bixbyite scandia, molybdenum incorporated on the scandium sublattice (MoSc), on the 8a site with 6 O neighbours at a mean 2.12 Å by r2SCAN meta-GGA → Mo–O nearest-neighbour bond length for charge -2 2.18 angstrom, distance of the Mo atom from the lattice site, charge -2 0.31 angstrom